First-principles data

Q: What does r2SCAN give for MgSr<sub>4</sub> (space group I4/mmm, no. 139)?
A: The V/N is 49 Å^3/atom.